Simulation summary

otherwise Cl-terminated Si(001)-(2×1), reaction AsH2C(CH3)3(g) → AsHC(CH3)3* + H* (dissociative adsorption) at the two atoms of one dimer (bare Si and bare Si), slab area 2.36 nm² per cell
functional: transition-state theory on RPBE//r2SCAN+rVV10
remark: r2SCAN+rVV10 missed its lab check on barriers
log10 of the rate constant of crossing the barrier in s⁻¹ (from the adsorbed state, 400 °C): 9.1
log10 of the rate constant of crossing the barrier in s⁻¹ (from the adsorbed state, 600 °C): 10.0
log10 of the rate constant of crossing the barrier in s⁻¹ (from the adsorbed state, 800 °C): 10.6
log10 of the rate constant of crossing the barrier in s⁻¹ (from the adsorbed state, 1000 °C): 11.0